alpha-quartz GeO2 [P3121], N on O's site, charge +1, spin 1, about C1 symmetry, nucleus: Ge with 3 O at 1.71 to 1.72 Å and 1 N at 1.95 Å, 1.95 Å from the atom with the most spin
functional: r2SCAN on HSE06 geometries
remark: a lower, rearranged state exists; the isotropic part lacks core polarization
isotropic hyperfine coupling A_iso of the ⁷³Ge nucleus: 8.33 MHz
anisotropic ⁷³Ge hyperfine coupling constant b (A∥ = a + 2b): 0.38 MHz